With ωB97M-V//PBE0-D3(BJ), we obtain for the gas-phase reaction AlCl2(NHiPr) → AlHCl2 + HN=CMe2 (remark: not checked against measurements; the saddle lies below the separated products) an activation enthalpy at 298 K (one step) of 127.8 kJ/mol, a Gibbs energy of activation at 298 K and 1 bar (one step) of 130 kJ/mol, a Gibbs energy of activation at 500 K and 1 bar (one step) of 131 kJ/mol and a Gibbs energy of activation at 700 K and 1 bar (one step) of 131 kJ/mol.
With ωB97M-V//ωB97X-D3(BJ), we obtain for the gas-phase protolysis ScCl3 + HCOOH → Sc(HCOO)Cl2 + HCl (remark: this method missed its lab check on activation energies; the saddle lies below the separated products) an activation enthalpy at 298 K (from separated reactants, singlet path) of -69.7 kJ/mol.
Calculations on the gas-phase reaction SbH2(NH2) → SbH + NH3 with r²SCAN-D4//PBE0-D3(BJ) (remark: not checked against measurements; the products need a change of spin) yield an activation enthalpy at 298 K (one step) of 176.7 kJ/mol.
With ωB97M(2)//PBE0-D3(BJ), we obtain for the gas-phase reaction BiH2(CF3) → BiH + CHF3 (remark: not checked against measurements; the products need a change of spin) an activation enthalpy at 298 K (one step) of 164.8 kJ/mol.